Simulation summary

formula  system  method  remark  result
Al(CH3)3F* + MoF5* → Al(CH3)2F* + Mo(CH3)F5* on Mo(321)  -  harmonic transition-state theory on RPBE//rev-vdW-DF2  a bond is so stretched that an adsorbate may be little more than its pieces; the barrier may be far too high, as the path may not begin at the reactant's lowest pose; only an estimate, as no saddle converged  log10(kf/s⁻¹) at 200 °C, per site at unit coverages -3.8; log10(kf/s⁻¹) at 300 °C, per site at unit coverages -1.0; log10(kf/s⁻¹) at 400 °C, per site at unit coverages 1.1
decomposition of surface-bound CF3 to surface-bound CF2 and fluorine adatom on Ir(211)  -  harmonic transition-state theory on optB88-vdW//rev-vdW-DF2  the same calculation in rev-vdW-DF2 missed its lab check on barriers  log10 of the forward rate coefficient in s⁻¹ at 200 °C 12.2; log10 of the forward rate coefficient in s⁻¹ at 300 °C 12.3; log10 of the forward rate coefficient in s⁻¹ at 400 °C 12.4; common logarithm of the rate constant of the back reaction in s⁻¹ per site, at 300 °C and unit coverages 5.3
MoO2* → MoO* + O* on Si-terminated tetragonal MoSi2(112) with 12.1 O/nm² preadsorbed  lateral cell area: 1.24 nm²  harmonic transition-state theory on optB88-vdW//rev-vdW-DF2  the same calculation in rev-vdW-DF2 missed its lab check on clean surfaces' barriers; the surface itself rearranges; the layer rearranges into a higher form than its reference, and a lower one may exist; the layer has a lower arrangement that the search missed; may include a further rebuilding of the surface  log10 of the forward rate coefficient in s⁻¹ at 200 °C 0.1; log10 of the forward rate coefficient in s⁻¹ at 300 °C 2.3; log10 of the forward rate coefficient in s⁻¹ at 400 °C 3.9
surface reaction CH(a) → C(a) + H(a) on the Ni(111) facet  -  harmonic transition-state theory on RPBE//rev-vdW-DF2  -  log10 of the forward rate coefficient in s⁻¹ at 200 °C -0.7; log10 of the forward rate coefficient in s⁻¹ at 300 °C 1.8; log10 of the forward rate coefficient in s⁻¹ at 400 °C 3.5; common logarithm of the rate constant of the back reaction in s⁻¹ per site, at 300 °C and unit coverages 6.3
loss of a C atom from CCO* to the Co(0001) surface, leaving CO* + C*  -  harmonic transition-state theory on optB88-vdW//rev-vdW-DF2  the same calculation in rev-vdW-DF2 missed its lab check on barriers  log10 of the forward rate coefficient in s⁻¹ at 200 °C 5.4; log10 of the forward rate coefficient in s⁻¹ at 300 °C 6.6; log10 of the forward rate coefficient in s⁻¹ at 400 °C 7.5; common logarithm of the rate constant of the back reaction in s⁻¹ per site, at 300 °C and unit coverages 5.2
the reaction NH3* → NH2* + H* on Si-terminated IrSi(011) (axes b < a < c)  -  harmonic transition-state theory on rev-vdW-DF2  this method missed its lab check on barriers  log10 of the forward rate coefficient in s⁻¹ at 200 °C 6.5; log10 of the forward rate coefficient in s⁻¹ at 300 °C 7.5; log10 of the forward rate coefficient in s⁻¹ at 400 °C 8.2; common logarithm of the rate constant of the back reaction in s⁻¹ per site, at 300 °C and unit coverages 5.9; log10 γ at 300 °C, γ = reaction probability per gas-surface collision 0.0
CHCHC dissociation into CHC and CH on the Ni-terminated (100) surface of δ-Ni2Si (lattice axes b < a < c)  -  harmonic transition-state theory on r²SCAN+rVV10//rev-vdW-DF2  the same calculation in rev-vdW-DF2 missed its lab check on barriers  log10 of the forward rate coefficient in s⁻¹ at 200 °C -6.6; log10 of the forward rate coefficient in s⁻¹ at 300 °C -3.0; log10 of the forward rate coefficient in s⁻¹ at 400 °C -0.5; common logarithm of the rate constant of the back reaction in s⁻¹ per site, at 300 °C and unit coverages 5.8
the reaction AlH(CH3)Cl* → AlH(CH3)* + Cl* on Al-terminated θ-CuAl2(001)  -  harmonic transition-state theory on rev-vdW-DF2  this method missed its lab check on barriers  log10 of the forward rate coefficient in s⁻¹ at 200 °C 10.5; log10 of the forward rate coefficient in s⁻¹ at 300 °C 10.9; log10 of the forward rate coefficient in s⁻¹ at 400 °C 11.2; common logarithm of the rate constant of the back reaction in s⁻¹ per site, at 300 °C and unit coverages 11.8; log10 γ at 300 °C, γ = reaction probability per gas-surface collision 0.0
the reaction cyclo[C(CF3)CHC(CF3)OSiO]* → SiOC(CF3)(CHC(CF3)(O))* on Rh(111)  -  harmonic transition-state theory on rev-vdW-DF2  this method missed its lab check on barriers  log10 of the forward rate coefficient in s⁻¹ at 200 °C 10.5; log10 of the forward rate coefficient in s⁻¹ at 300 °C 10.8; log10 of the forward rate coefficient in s⁻¹ at 400 °C 11.1; log10 of the reverse rate constant in s⁻¹ at 300 °C 11.1
reaction Ru(dmpd)* + O* → Ru(CH3C(CH2)CC(CH2)CH3)* + OH* on Ru(10-11)  dmpd: 2,4-dimethylpentadienyl  harmonic transition-state theory on rev-vdW-DF2  this method missed its lab check on barriers  log10(kf/s⁻¹) at 200 °C, per site at unit coverages -2.3; log10(kf/s⁻¹) at 300 °C, per site at unit coverages 0.5; log10(kf/s⁻¹) at 400 °C, per site at unit coverages 2.5; common logarithm of the rate constant of the back reaction in s⁻¹ per site, at 300 °C and unit coverages 2.8
dissociation of cyclic CH(SiCl2)CHCHCHCH* into (Cp)* + SiCl2* on Co/Si-terminated CoSi(100)  -  harmonic transition-state theory on RPBE//rev-vdW-DF2  -  log10 of the forward rate coefficient in s⁻¹ at 200 °C 8.3; log10 of the forward rate coefficient in s⁻¹ at 300 °C 9.2; log10 of the forward rate coefficient in s⁻¹ at 400 °C 9.8; common logarithm of the rate constant of the back reaction in s⁻¹ per site, at 300 °C and unit coverages 10.4
surface reaction CH2NH(a) → CH2(a) + NH(a) over Al-terminated TiAl(110) (γ phase)  -  harmonic transition-state theory on rev-vdW-DF2  this method missed its lab check on barriers  log10 of the forward rate coefficient in s⁻¹ at 200 °C 7.2; log10 of the forward rate coefficient in s⁻¹ at 300 °C 8.2; log10 of the forward rate coefficient in s⁻¹ at 400 °C 9.0; common logarithm of the rate constant of the back reaction in s⁻¹ per site, at 300 °C and unit coverages -5.0; log10 γ at 300 °C, γ = reaction probability per gas-surface collision 0.0
SiH* dissociation to H* + Si* over Si-terminated Mo3Si(110)  -  harmonic transition-state theory on rev-vdW-DF2  this method missed its lab check on barriers  log10 of the forward rate coefficient in s⁻¹ at 200 °C 10.3; log10 of the forward rate coefficient in s⁻¹ at 300 °C 10.8; log10 of the forward rate coefficient in s⁻¹ at 400 °C 11.1; common logarithm of the rate constant of the back reaction in s⁻¹ per site, at 300 °C and unit coverages 10.9
the reaction CH3CCC(CH3)O* → CH3CCCCH3* + O* on Al/Ni-terminated NiAl(110)  -  harmonic transition-state theory on optB88-vdW//rev-vdW-DF2  the same calculation in rev-vdW-DF2 missed its lab check on barriers  log10 of the forward rate coefficient in s⁻¹ at 200 °C 4.4; log10 of the forward rate coefficient in s⁻¹ at 300 °C 5.8; log10 of the forward rate coefficient in s⁻¹ at 400 °C 6.9; common logarithm of the rate constant of the back reaction in s⁻¹ per site, at 300 °C and unit coverages 2.6; log10 γ at 300 °C, γ = reaction probability per gas-surface collision 0.0
cleavage of chlorine from surface-bound AlH3Cl, with AlH3 and Cl both staying adsorbed, on Al3Ti(110) terminated by aluminum  -  harmonic transition-state theory on r²SCAN+rVV10//rev-vdW-DF2  the same calculation in rev-vdW-DF2 missed its lab check on barriers  log10 of the forward rate coefficient in s⁻¹ at 200 °C 8.2; log10 of the forward rate coefficient in s⁻¹ at 300 °C 9.0; log10 of the forward rate coefficient in s⁻¹ at 400 °C 9.6; common logarithm of the rate constant of the back reaction in s⁻¹ per site, at 300 °C and unit coverages 10.7
transfer of one oxygen atom from adsorbed MoO(NH2) to the Mo/N-terminated β-Mo2N(001) surface to leave adsorbed Mo(NH2)  -  harmonic transition-state theory on r²SCAN+rVV10//rev-vdW-DF2  the same calculation in rev-vdW-DF2 missed its lab check on barriers  log10 of the forward rate coefficient in s⁻¹ at 200 °C -6.3; log10 of the forward rate coefficient in s⁻¹ at 300 °C -2.9; log10 of the forward rate coefficient in s⁻¹ at 400 °C -0.5; common logarithm of the rate constant of the back reaction in s⁻¹ per site, at 300 °C and unit coverages 10.3
reaction Al(C2H5)(MeCp)* → Al(C2H5)* + (MeCp)* on Al/Sc-terminated Al3Sc(111)  -  harmonic transition-state theory on r²SCAN+rVV10//rev-vdW-DF2  the same calculation in rev-vdW-DF2 missed its lab check on barriers  log10 of the forward rate coefficient in s⁻¹ at 200 °C 11.9; log10 of the forward rate coefficient in s⁻¹ at 300 °C 11.9; log10 of the forward rate coefficient in s⁻¹ at 400 °C 12.0; common logarithm of the rate constant of the back reaction in s⁻¹ per site, at 300 °C and unit coverages 4.5
Si2H6* + Cl* → SiH3SiH2* + HCl* on Si-terminated tetragonal WSi2(112)  -  harmonic transition-state theory on RPBE//rev-vdW-DF2  a lower path, on which other bonds change too, may exist  log10(kf/s⁻¹) at 200 °C, per site at unit coverages -4.7; log10(kf/s⁻¹) at 300 °C, per site at unit coverages -1.8; log10(kf/s⁻¹) at 400 °C, per site at unit coverages 0.3; common logarithm of the rate constant of the back reaction in s⁻¹ per site, at 300 °C and unit coverages 2.7
the reaction C2H2* → 2 CH* on Si-terminated TiSi(210) (axes b < c < a)  -  harmonic transition-state theory on RPBE//rev-vdW-DF2  -  log10 of the forward rate coefficient in s⁻¹ at 200 °C -0.4; log10 of the forward rate coefficient in s⁻¹ at 300 °C 2.0; log10 of the forward rate coefficient in s⁻¹ at 400 °C 3.7; common logarithm of the rate constant of the back reaction in s⁻¹ per site, at 300 °C and unit coverages 4.5; log10 γ at 300 °C, γ = reaction probability per gas-surface collision -0.3
dissociation of adsorbed CH3CH2CHC into CH3CHCHC* and H* on Si-terminated C54 TiSi2(111)  -  harmonic transition-state theory on optB88-vdW//rev-vdW-DF2  the same calculation in rev-vdW-DF2 missed its lab check on barriers  log10 of the forward rate coefficient in s⁻¹ at 200 °C 1.9; log10 of the forward rate coefficient in s⁻¹ at 300 °C 3.8; log10 of the forward rate coefficient in s⁻¹ at 400 °C 5.0; common logarithm of the rate constant of the back reaction in s⁻¹ per site, at 300 °C and unit coverages 5.7
the reaction Ti(CH3CH(CH3)O)2(NH3)* → Ti(CH3CH(CH3)O)(NH3)* + CH3CH(CH3)O* on N/Ti-terminated TiN(100)  -  harmonic transition-state theory on optB88-vdW//rev-vdW-DF2  the same calculation in rev-vdW-DF2 missed its lab check on barriers  log10 of the forward rate coefficient in s⁻¹ at 200 °C -3.1; log10 of the forward rate coefficient in s⁻¹ at 300 °C -0.4; log10 of the forward rate coefficient in s⁻¹ at 400 °C 1.4; common logarithm of the rate constant of the back reaction in s⁻¹ per site, at 300 °C and unit coverages 11.6
cyclo[CH(SiCl2)CHCHCHCH](a) → cyclo[CH(SiCl)CHCHCHCH](a) + Cl(a) step on a CoSi2(111) slab with Si termination  -  harmonic transition-state theory on r²SCAN+rVV10//rev-vdW-DF2  the same calculation in rev-vdW-DF2 missed its lab check on barriers  log10 of the forward rate coefficient in s⁻¹ at 200 °C 8.5; log10 of the forward rate coefficient in s⁻¹ at 300 °C 9.4; log10 of the forward rate coefficient in s⁻¹ at 400 °C 9.9; common logarithm of the rate constant of the back reaction in s⁻¹ per site, at 300 °C and unit coverages 9.7
elementary step RuCl(CO)3* → RuCl(CO)2* + CO* on the Ru/Si-terminated (110) surface of RuSi in the CsCl structure type  -  harmonic transition-state theory on r²SCAN+rVV10//rev-vdW-DF2  the same calculation in rev-vdW-DF2 missed its lab check on barriers; the saddle has no imaginary mode on a rigid slab  log10 of the forward rate coefficient in s⁻¹ at 200 °C 10.0; log10 of the forward rate coefficient in s⁻¹ at 300 °C 10.5; log10 of the forward rate coefficient in s⁻¹ at 400 °C 10.9; common logarithm of the rate constant of the back reaction in s⁻¹ per site, at 300 °C and unit coverages 5.7
cleavage of iodine from surface-bound SiClI3, with SiClI2 and I both staying adsorbed, on TaSi2(10-12) terminated by silicon  -  harmonic transition-state theory on RPBE//rev-vdW-DF2  the reactant is unbound in this method, so this means little  log10 of the forward rate coefficient in s⁻¹ at 200 °C 11.3; log10 of the forward rate coefficient in s⁻¹ at 300 °C 11.5; log10 of the forward rate coefficient in s⁻¹ at 400 °C 11.7